Computed values

formula	symmetry	theory	V/N [Å3/atom]
rhombohedral MoN5Nb4	R-3m, rhombohedral	r²SCAN	11